Calculated properties

Q: What does rev-vdW-DF2 give for CH3O adsorbed on the Ir(211) surface with 1.6 preadsorbed acetylacetonate ligands per nm² (1.82 nm² cell, acac: acetylacetonate) (remark: this method missed its lab check on clean surfaces; the layer has a lower arrangement that the search missed; the search may have missed a lower arrangement of the layer)?
A: The formation energy (against CH4(g), H2O(g) and H2(g)) is 0.34 eV.

Q: What does RPBE//rev-vdW-DF2 give for the NH2NH/Rh(100) adsorption system (remark: the same calculation in rev-vdW-DF2 missed its lab check)?
A: The formation energy (against NH3(g) and H2(g)) is 1.40 eV.

Task: estimate the rev-vdW-DF2 result for adsorbed CH3NH on Al-terminated NiAl(100) (remark: this method missed its lab check).
Answer: formation energy (against CH4(g), NH3(g) and H2(g)) -0.79 eV